Relaxed structures from a DFT study of the ligand transfer F* + AlCl2(CH3) → Cl* + AlFCl(CH3), which hands Cl to a top In atom (originally bonded to 6 F) on InF3(01-12)

They can include metastable forms and reference structures, such as a clean host or a free molecule. Learned potentials proposed many of the starting structures, and made any amorphous part.

A slab (AlCCl2F72H3In24), relaxed in r2SCAN+rVV10 with the first 24 atoms held:
103
Lattice="11.4597 0 0 5.7299 10.2496 0 0 0 27.5" pbc="T T F"
F 4.925 1.24 6.003
F 10.655 1.24 6.003
F 7.801 6.435 6
F 13.531 6.436 6
F 10.554 8.828 6.565
F 16.284 8.828 6.565
F 7.689 9.105 6.56
F 13.419 9.105 6.56
F 5.389 3.709 6.727
F 11.118 3.709 6.727
F 2.524 3.971 6.723
F 8.254 3.971 6.723
In 0.406 0.037 7.272
In 6.136 0.037 7.272
F 1.966 1.437 7.312
F 7.696 1.437 7.312
In 3.796 2.465 7.317
In 9.526 2.465 7.317
In 6.662 5.218 7.319
In 12.392 5.218 7.319
F 4.825 6.239 7.313
F 10.555 6.239 7.314
In 9 7.645 7.278
In 14.73 7.645 7.277
F 4.715 0.981 8.471
F 10.475 1.007 8.487
F 7.569 6.731 8.462
F 13.285 6.721 8.461
F 9.611 8.427 9.109
F 15.373 8.356 9.124
F 6.771 9.57 9.127
F 12.468 9.551 9.118
F 9.427 3.34 9.192
F 3.747 3.354 9.194
F 12.368 4.279 9.169
F 6.572 4.413 9.256
F 2.985 0.882 10.537
F 11.545 6.743 10.459
F 8.731 0.86 10.574
F 5.945 1.749 10.643
F 14.531 5.895 10.592
F 11.666 1.761 10.747
F 8.707 5.946 10.703
F 5.872 6.792 10.657
In 9.788 7.661 11.025
In 4.086 2.546 11.089
In 9.794 2.561 11.1
In 12.669 5.098 11.067
In 15.501 7.655 11.096
In 6.941 10.239 11.103
In 12.658 10.237 11.081
In 6.9 5.101 11.252
F 10.795 4.324 11.504
F 13.628 8.448 11.453
F 16.593 9.361 11.534
F 8.024 8.553 11.637
F 10.877 9.324 11.638
F 2.314 3.444 11.656
F 8.004 3.417 11.667
F 5.095 4.227 11.742
F 10.124 6.915 12.942
F 1.528 0.682 13.049
F 7.146 0.71 13.013
F 4.322 1.683 12.982
F 12.969 5.926 12.958
F 4.317 6.808 12.981
F 9.898 1.878 13.079
F 7.16 5.75 13.252
F 12.001 3.509 13.638
F 14.943 9.27 13.632
F 6.504 3.272 13.974
F 9.287 9.341 14.296
F 6.137 8.717 14.36
F 3.399 3.907 14.501
F 12.335 8.621 14.548
In 7.858 0.04 14.838
F 9.129 4.273 14.764
In 13.083 4.894 14.774
In 4.342 7.75 14.823
In 10.497 7.751 14.755
In 4.814 2.381 14.862
In 10.515 2.744 14.881
In 7.49 10.186 14.962
In 7.115 4.884 15.176
F 11.433 6.038 15.341
F 11.535 1.043 15.463
F 14.281 6.438 15.461
F 6.07 0.848 15.566
F 3.113 1.414 15.604
F 8.847 1.681 15.615
F 5.662 6.361 15.584
F 8.613 6.978 15.587
F 11.974 3.671 16.129
F 14.781 9.074 16.117
F 5.596 3.688 16.246
F 10.322 8.117 16.824
Cl 7.347 9.127 17.212
Al 8.808 7.347 17.404
Cl 7.91 5.142 17.502
C 9.127 7.374 19.319
H 9.843 6.602 19.613
H 9.534 8.34 19.626
H 8.211 7.195 19.887

A slab (AlCCl2F72H3In24), relaxed in r2SCAN+rVV10 with the first 24 atoms held:
103
Lattice="11.4597 0 0 5.7299 10.2496 0 0 0 27.5" pbc="T T F"
F 4.925 1.24 6.003
F 10.655 1.24 6.003
F 7.801 6.435 6
F 13.531 6.436 6
F 10.554 8.828 6.565
F 16.284 8.828 6.565
F 7.689 9.105 6.56
F 13.419 9.105 6.56
F 5.389 3.709 6.727
F 11.118 3.709 6.727
F 2.524 3.971 6.723
F 8.254 3.971 6.723
In 0.406 0.037 7.272
In 6.136 0.037 7.272
F 1.966 1.437 7.312
F 7.696 1.437 7.312
In 3.796 2.465 7.317
In 9.526 2.465 7.317
In 6.662 5.218 7.319
In 12.392 5.218 7.319
F 4.825 6.239 7.313
F 10.555 6.239 7.314
In 9 7.645 7.278
In 14.73 7.645 7.277
F 4.714 0.981 8.471
F 10.475 1.007 8.487
F 7.568 6.732 8.462
F 13.285 6.721 8.461
F 9.611 8.428 9.108
F 15.372 8.357 9.123
F 6.772 9.571 9.128
F 12.467 9.55 9.119
F 9.427 3.339 9.193
F 3.747 3.354 9.194
F 12.369 4.279 9.169
F 6.571 4.414 9.256
F 2.986 0.883 10.54
F 11.545 6.744 10.457
F 8.73 0.86 10.573
F 5.943 1.749 10.642
F 14.53 5.895 10.593
F 11.665 1.761 10.748
F 8.706 5.945 10.702
F 5.872 6.792 10.659
In 9.788 7.661 11.023
In 4.085 2.548 11.09
In 9.793 2.561 11.101
In 12.669 5.098 11.068
In 15.501 7.655 11.095
In 6.941 10.239 11.104
In 12.658 10.237 11.081
In 6.901 5.101 11.254
F 10.793 4.323 11.503
F 13.629 8.45 11.454
F 16.594 9.36 11.533
F 8.024 8.553 11.635
F 10.878 9.322 11.641
F 2.313 3.445 11.657
F 8.004 3.416 11.668
F 5.095 4.227 11.744
F 10.125 6.91 12.939
F 7.149 0.717 13.009
F 4.322 1.684 12.983
F 12.966 5.927 12.958
F 4.314 6.809 12.981
F 1.522 0.681 13.051
F 9.896 1.88 13.081
F 7.163 5.748 13.255
F 11.997 3.513 13.64
F 14.951 9.277 13.631
F 6.503 3.272 13.978
F 9.282 9.341 14.284
F 6.136 8.716 14.367
F 3.394 3.905 14.502
F 12.344 8.623 14.525
In 10.504 7.76 14.744
In 7.86 0.043 14.834
F 9.128 4.271 14.778
In 13.08 4.897 14.776
In 4.338 7.751 14.822
In 4.812 2.38 14.863
In 10.515 2.744 14.884
In 7.489 10.184 14.964
In 7.111 4.883 15.181
F 11.436 6.049 15.346
F 11.537 1.044 15.468
F 14.279 6.439 15.462
F 6.067 0.843 15.56
F 3.113 1.41 15.607
F 8.847 1.68 15.619
F 5.655 6.358 15.579
F 8.631 6.978 15.587
F 11.972 3.674 16.13
F 14.774 9.074 16.116
F 5.591 3.682 16.25
F 10.328 8.152 16.806
Cl 7.352 9.123 17.217
Al 8.827 7.358 17.397
Cl 7.888 5.162 17.506
C 9.188 7.364 19.304
H 9.924 6.6 19.568
H 9.588 8.332 19.615
H 8.289 7.162 19.891

A slab (AlCCl2F72H3In24), relaxed in r2SCAN+rVV10 with the first 24 atoms held:
103
Lattice="11.4597 0 0 5.7299 10.2496 0 0 0 27.5" pbc="T T F"
F 4.925 1.24 6.003
F 10.655 1.24 6.003
F 7.801 6.435 6
F 13.531 6.436 6
F 10.554 8.828 6.565
F 16.284 8.828 6.565
F 7.689 9.105 6.56
F 13.419 9.105 6.56
F 5.389 3.709 6.727
F 11.118 3.709 6.727
F 2.524 3.971 6.723
F 8.254 3.971 6.723
In 0.406 0.037 7.272
In 6.136 0.037 7.272
F 1.966 1.437 7.312
F 7.696 1.437 7.312
In 3.796 2.465 7.317
In 9.526 2.465 7.317
In 6.662 5.218 7.319
In 12.392 5.218 7.319
F 4.825 6.239 7.313
F 10.555 6.239 7.314
In 9 7.645 7.278
In 14.73 7.645 7.277
F 4.716 0.982 8.473
F 10.472 1.003 8.487
F 7.569 6.725 8.463
F 13.289 6.719 8.46
F 9.601 8.43 9.107
F 15.364 8.373 9.121
F 6.766 9.571 9.135
F 12.479 9.574 9.125
F 3.732 3.336 9.204
F 9.433 3.33 9.199
F 12.365 4.279 9.171
F 6.578 4.373 9.227
F 11.546 6.737 10.433
F 8.736 0.849 10.628
F 2.986 0.875 10.57
F 14.525 5.896 10.592
F 5.849 6.787 10.589
F 5.941 1.754 10.671
F 8.719 5.941 10.68
F 11.661 1.742 10.764
In 9.796 7.656 11.021
In 4.077 2.546 11.111
In 9.798 2.564 11.113
In 12.668 5.103 11.07
In 15.497 7.654 11.086
In 6.941 10.222 11.115
In 12.651 10.238 11.103
In 6.893 5.099 11.192
F 13.617 8.44 11.445
F 10.802 4.32 11.527
F 10.85 9.348 11.604
F 16.6 9.341 11.579
F 2.302 3.445 11.675
F 8.006 3.426 11.657
F 5.077 4.25 11.696
F 8.029 8.54 11.653
F 10.238 6.915 12.909
F 4.328 1.774 13.044
F 12.986 5.895 12.973
F 4.33 6.836 12.981
F 1.538 0.669 13.063
F 7.064 0.663 13.069
F 9.895 1.9 13.099
F 7.117 5.812 13.133
F 11.994 3.484 13.681
F 14.835 9.242 13.656
F 6.51 3.411 13.95
F 9.309 9.337 14.392
F 6.099 8.789 14.466
F 3.438 3.973 14.636
In 13.067 4.885 14.801
In 10.323 7.604 14.826
In 15.766 7.766 14.828
F 12.129 8.627 14.785
In 4.891 2.489 14.909
In 10.517 2.697 14.927
In 13.49 10.229 14.901
F 9.109 4.213 14.967
In 7.537 10.218 14.984
In 7.175 5.072 15.117
F 8.411 6.854 15.161
F 11.399 5.98 15.386
F 11.603 1.053 15.55
F 14.223 6.473 15.457
F 3.178 1.446 15.616
F 8.881 1.573 15.619
F 5.596 6.372 15.597
F 6.087 0.955 15.666
F 11.985 3.644 16.165
F 14.737 9.05 16.157
F 5.821 3.78 16.272
F 10.085 7.873 16.952
Cl 7.327 9.162 17.304
Cl 7.896 5.536 17.678
Al 8.733 7.547 17.985
C 9.132 7.812 19.849
H 9.581 8.792 20.025
H 9.83 7.054 20.214
H 8.231 7.746 20.462
